Simulation summary

When F trapped at a vacancy of O in RuO2 (P42/mnm) (F next to 3 Ru and 1 O) is calculated with r2SCAN+rVV10 on rescaled r2SCAN geometries (remark: not checked against measurements; run without spin, though r2SCAN would give the crystal moments), the binding energy E$_b$ between the vacancy and the F interstitial (zero-point vibrations omitted, positive if binding is favourable) is 6.40 eV and the vacancy trap binding energy for the fluorine interstitial (attraction positive, r2SCAN ZPVE included) is 6.41 eV.

We ran r2SCAN+rVV10 on rescaled r2SCAN geometries on one fluorine atom captured by a single vacancy in niobium metal (Im$\bar{3}$m) (F at a site neighboring 5 Nb) (remark: not checked against measurements) and found that its binding energy E$_b$ between the vacancy and the F interstitial (zero-point vibrations omitted, positive if binding is favourable) is 1.68 eV and its vacancy trap binding energy for the fluorine interstitial (attraction positive, r2SCAN ZPVE included) is 1.69 eV.

When fluorine trapped by the carbon vacancy in AlTi$_2$C (P6$_3$/mmc) (F at a site neighboring 6 Ti) is calculated with r2SCAN+rVV10 on rescaled r2SCAN geometries (remark: not checked against measurements), the binding energy E$_b$ between the vacancy and the F interstitial (zero-point vibrations omitted, positive if binding is favourable) is 1.46 eV and the vacancy trap binding energy for the fluorine interstitial (attraction positive, r2SCAN ZPVE included) is 1.44 eV.

When one fluorine atom captured by a single vacancy in gold (Fm$\bar{3}$m) (F at a site neighboring 12 Au) is calculated with PBEsol on rescaled r2SCAN geometries (remark: not checked against measurements), the binding energy E$_b$ between the vacancy and the F interstitial (zero-point vibrations omitted, positive if binding is favourable) is 1.74 eV.